r2SCAN meta-GGA run on thallium chromium vanadium iodide TlCrVI₆ (P312), (112̄0) facet, 14.2 Å thick film finished: total magnetic moment per atom = 0.67 μ_B/atom
GGA-PBEsol run on CoPt₅ intermetallic (Amm2), Pd_Pt (site 3 of 5), 1/30 substitution finished: density of states N(E) averaged over approximately EF ± 0.4 eV = 1.385 states/eV per atom, spin polarization near the Fermi level = -32.71 %, net spin magnetic moment per cell = 22.48 μB, maximum local spin moment = 2.141 μB